We ran transition-state theory on r2SCAN+rVV10 (no better than guessing on published processes) on the initial uptake of dicarbonyl(cyclopentadienyl)(ethyl)ruthenium with no inhibitor on bare Cu(111) vs. methylated a-SiO₂ as a SiOCH model (2.8 nm⁻² Si-CH₃, 1.4 nm⁻² OH) (precursor at 10 Pa) (remark: this method missed its lab check on sticking probabilities; first steps on ideal surfaces, not a film's selectivity; one patch of a glass that a learned potential made; the limits are for a further step that takes 1 s or no time; the slab may have a lower form; this approach missed its lab check on selectivity; uptake on Cu(111) may be too low) and found that its lower bound on log10(r_uptake on Cu(111) / r_uptake on SiOCH) at 250 °C is 6.8 and its lower bound on log10(r_uptake on Cu(111) / r_uptake on SiOCH) at 350 °C is 5.2.